the surface reaction H<sub>2</sub>O_ads → OH_ads + H_ads on Ru(10-15) with 13.3 × 10¹⁴ cm⁻² of preadsorbed O (1.35 nm² surface supercell) was studied in RPBE//rev-vdW-DF2 (remark: the layer rearranges into a higher form than its reference, and a lower one may exist; the barrier may be too high, as the path starts above the reactants' lowest state; the search may have missed a lower arrangement of the layer; the reactant is unbound in this method, so this means little), where its reaction barrier measured from the adsorbed reactant equals 1.71 eV.
Within optB88-vdW//rev-vdW-DF2, the bond scission of adsorbed CH<sub>2</sub>CHC that gives CHCHC* and H* on molybdenum (321) (remark: the same calculation in rev-vdW-DF2 missed its lab check) is found to have a reaction barrier measured from the adsorbed reactant of 0.61 eV.